compound, space group, method, result
AuInTe2, "I4/mcm, tetragonal", PBE, density of states within about 0.4 eV of the Fermi level 0.578 states/eV per atom
Sr2Tl2NP, "Pmmm, orthorhombic", PET-OMat-S (machine-learned potential), volume 29.3 Å³ per atom